Mgᵢ migration in moly disilicide (MoSi₂) (I4/mmm, no. 139) was studied in optB86b-vdW on r2SCAN geometries (remark: not checked against measurements), where its activation energy for migration within the (001) plane equals 1.83 eV and its Em (3D), upper bound equals 3.51 eV.

Within GGA-PBEsol, diffusion of the interstitial B in bulk NiAl (remark: the same calculation in r2SCAN missed its lab check) is found to have a barrier to migration of 0.15 eV.